DFT results

Task: estimate the HSEsol result for bismuth orthosilicate (space group I-43d, no. 220).
Answer: effective isotropic shear modulus μ 57.6 GPa, isotropic Young's modulus 134 GPa, isotropic Poisson's ratio 0.163, c<sub>11</sub> 147 GPa, c<sub>12</sub> 25.7 GPa and c<sub>13</sub> 25.7 GPa